Computed values

crystal; symmetry; theory; volume per atom [A^3/atom]
ordered Hf0.5Ti0.5O2; #31; DFT (PBE); 19.1